Simulation summary

With HSE06 ΔSCF on r2SCAN+rVV10 geometries, we obtain for a C atom (bonded to 3 H and Si; one of 3 alike) of intact adsorbed SiMe3(NMe2) on clean monoclinic ZrO2(-111) surface (surface concentration Γ = 0.75 nm⁻²) (remark: its lab check passed, but had no case like this) a core-level C 1s binding energy (from the vacuum level of the adsorbate-free surface, calibrated to one measured line) of 289.87 eV.
Calculations on a C atom (bonded to H, 2 C and Pt, and to Al of the surface) of intact adsorbed Pt(MeCp)Me3 on clean α-Al2O3(0001) (surface concentration Γ = 0.73 nm⁻²) with HSE06 ΔSCF on r2SCAN+rVV10 geometries (remark: its lab check passed, but had no case like this) yield a core-level C 1s binding energy (from the vacuum level of the adsorbate-free surface, calibrated to one measured line) of 290.19 eV.
Calculations on a C atom (in C5H7O2; bonded to 3 H and C; C-C 1.48 Å) of reacted acetylacetone (enol) (split into C5H7O2 (on Si) and H (on O)) on dried amorphous SiO2, with strained, exposed Si and 1.4 free OH per nm² (coverage 0.69 per nm²) with HSE06 ΔSCF on r2SCAN+rVV10 geometries (remark: its lab check passed, but had no case like this; one small patch, and a learned potential made the glass; the surface is metastable, as it has a lower form; other products may be lower) yield a core-level C 1s binding energy (from the vacuum level of the adsorbate-free surface, calibrated to one measured line) of 291.86 eV.
Calculations on a C atom (in C6H17HfN2O; bonded to 3 H and N; one of 2 alike) of the adsorbed product of the step O-Hf(NEtMe)3* + H2O → O-Hf(NEtMe)2(OH)* + HNEtMe (earlier: Hf(NEtMe)4 binds at O-H and loses NEtMe as HNEtMe) on hydroxylated monoclinic HfO2(-111), with 2.3 terminal OH and 2.3 bridging OH per nm² (coverage 0.76 per nm²) with PBEsol ΔSCF on r2SCAN+rVV10 geometries (remark: its lab check passed, but had no case like this; the product may have lower forms) yield a core-level C 1s binding energy (from the vacuum level of the adsorbate-free surface, calibrated to one measured line) of 290.71 eV.